LDA run on I2OTh (space group R3m) finished: CBM effective mass = 0.63 mₑ
r2SCAN+D3(BJ) run on 1T-Se2Sn, zirconium substitutional on tin, 1 in every 9 substituted finished: cell parameter a = 3.824 Å, c = 6.258 Å, mean distance between the dopant and its 6 nearest neighbours = 2.716 Å, change in cell volume per atom = 0.419 %
EAM (force field) run on Co2Mo (space group P63/mmc) (remark: without LO-TO splitting) finished: top zone-centre optical mode = 403 cm-1
CAM-B3LYP run on KP3Zn4 (space group R-3m), arsenic substitutional on phosphorus (6-fold site), 1 in every 12 substituted finished: calculated largest gap near EF = 3.730 eV, calculated HOMO-LUMO energy gap ΔEHL = 3.730 eV
PBEsol run on CuNi2Sb (space group Fm-3m), (110)-oriented surface, 8.3 Å slab finished: DOS near EF (about ±0.2 eV) = 0.709 states/eV per atom
r²SCAN run on Cu2InSb (space group Pmc21) (remark: doubtful: it relaxed to a cell whose proportions differ from the given one's by over 8%) finished: average volume per atom = 19 A^3/atom
r2SCANh run on Föppl-structure LiO, rhodium substitutional on lithium (site 2 of 2), 1 in every 16 substituted finished: calculated HOMO-LUMO energy gap ΔEHL = 0.158 eV, largest local spin magnetic moment μ_spin = 0.321 Bohr magnetons
HSE06 run on Pb6Se2SnTe5 (space group I4mm) finished: calculated largest gap near EF = 0.856 eV, calculated HOMO-LUMO energy gap ΔEHL = 0.856 eV